compound  case  theory  remark  areal density of Hf(film)–Ti(electrode) contacts [per nm²]  d_min(Hf_film–Ti_electrode) [Å]  average contact length d_avg from hafnium in the film to titanium in the electrode [Å]
ferroelectric o-phase (Pca21) Hf0.5Zr0.5O2 (001) layer between two grounded Ti-terminated TiN (111) contacts  8 cation planes thick, ordered alloy, at -1% biaxial strain, rock-salt TiN strained to fit the film, abrupt single-domain model, polarization counted from cubic fluorite, at the interface that the polarization points away from  r2SCAN+rVV10  not checked against measurements  14.2  2.93  3.46
ferroelectric o-phase (Pca21) HfO2 (001) layer between two grounded B-terminated TiB2 (0001) contacts  8 cation planes thick, AlB2-type TiB2 strained to fit the film, abrupt single-domain model, polarization counted from cubic fluorite, at the interface that the polarization points toward  r2SCAN+rVV10  not checked against measurements; the film reconstructed here  7.6  3.61  3.83